Simulation summary

Crystal  Case  Theory  Remark  Lower bound on log10 of the ratio of uptake rates, Cu(111) to HfO₂, at 150 °C  Upper limit of log10 of the uptake rate on Cu(111) over that on HfO₂ at 150 °C
clean copper (111) versus OH-terminated amorphous HfO₂ (6.7 OH/nm²)  initial uptake of methoxo(methyl)bis(methylcyclopentadienyl)hafnium after the inhibitor trimethoxy(propyl)silane (100 Pa; a full layer wherever it stays), precursor partial pressure 10 Pa  transition-state theory on optB88-vdW//r2SCAN+rVV10 (no better than guessing on published processes)  r2SCAN+rVV10 missed its lab check on sticking probabilities; first steps on ideal surfaces, not a film's selectivity; one patch of a glass that a learned potential made; the limits are for a further step that takes 1 s or no time; this approach missed its lab check on selectivity  26.4  34.6